First-principles data

r2SCAN gives tetragonal LaYPd<sub>5</sub>Ga<sub>2</sub> (space group P4/mmm) an electrons per atom (filled shells, La 5d) of 2.2, a band centre from the Fermi level (filled shells, La 5d) of -3.03 eV, an electrons per atom (filled shells, La 4f) of 0.2, a band centre from the Fermi level (filled shells, La 4f) of -2.81 eV, an electrons per atom (filled shells, Y 4d) of 1.7 and a band centre from the Fermi level (filled shells, Y 4d) of -2.79 eV.

r2SCAN gives monoclinic Hg<sub>2</sub>Mo<sub>5</sub>O<sub>16</sub> (space group P2/c) an electrons per atom (filled shells, Hg 5d) of 9.9, a band centre from the valence band top (filled shells, Hg 5d) of -4.68 eV, an electrons per atom (filled shells, Mo 4d) of 3.4, a band centre from the valence band top (filled shells, Mo 4d) of -4.42 eV, an electrons per atom (filled shells, O 2p) of 4.7 and a band centre from the valence band top (filled shells, O 2p) of -2.87 eV.

r2SCAN predicts that rhombohedral Hf<sub>3</sub>V<sub>8</sub>Al (space group R3m) has an electrons per atom (filled shells, Hf 5d) of 3.1, a band centre from the Fermi level (filled shells, Hf 5d) of -1.44 eV, an electrons per atom (filled shells, V 3d) of 4.0, a band centre from the Fermi level (filled shells, V 3d) of -1.25 eV, an electrons per atom (filled shells, Al 3p) of 2.7 and a band centre from the Fermi level (filled shells, Al 3p) of -2.61 eV.

r2SCAN gives orthorhombic Nb<sub>12</sub>WSn<sub>3</sub> (space group Pmmm) an electrons per atom (filled shells, Nb 4d) of 4.3, a band centre from the Fermi level (filled shells, Nb 4d) of -1.88 eV, an electrons per atom (filled shells, W 5d) of 4.8, a band centre from the Fermi level (filled shells, W 5d) of -2.05 eV, an electrons per atom (filled shells, Sn 5s) of 1.2 and a band centre from the Fermi level (filled shells, Sn 5s) of -8.41 eV.

r2SCAN gives tetragonal NiPtCu (space group I4mm) an electrons per atom (filled shells, Ni 3d) of 8.8, a band centre from the Fermi level (filled shells, Ni 3d) of -1.89 eV, an electrons per atom (filled shells, Pt 5d) of 9.1, a band centre from the Fermi level (filled shells, Pt 5d) of -3.60 eV, an electrons per atom (filled shells, Cu 3d) of 9.7 and a band centre from the Fermi level (filled shells, Cu 3d) of -2.71 eV.

r2SCAN predicts that CsZnPdF5 (space group Imma) has an electrons per atom (filled shells, F 2p) of 5.7 and a band centre from the valence band top (filled shells, F 2p) of -4.81 eV.

r2SCAN predicts that tetragonal Rh<sub>2</sub>Pt<sub>9</sub>Zn (space group P4/mmm) has an electrons per atom (filled shells, Rh 4d) of 8.2, a band centre from the Fermi level (filled shells, Rh 4d) of -2.68 eV, an electrons per atom (filled shells, Pt 5d) of 8.9, a band centre from the Fermi level (filled shells, Pt 5d) of -3.55 eV, an electrons per atom (filled shells, Zn 3d) of 10 and a band centre from the Fermi level (filled shells, Zn 3d) of -7.19 eV.

r2SCAN gives Mg3Pt2In (space group Cmmm) an electrons per atom (filled shells, Pt 5d) of 9.4, a band centre from the Fermi level (filled shells, Pt 5d) of -3.22 eV, an electrons per atom (filled shells, In 5s) of 1.4, a band centre from the Fermi level (filled shells, In 5s) of -6.37 eV, an electrons per atom (filled shells, In 5p) of 3.1 and a band centre from the Fermi level (filled shells, In 5p) of -3.36 eV.